crystal, space group, system, functional, E_vac − E_VBM [eV]
(102̄)-oriented BiMgVO₅ surface, "P2₁/c, No. 14", "top layer a half layer of O, then a half layer of O and Mg, from the bulk band edges", r²SCAN, 7.73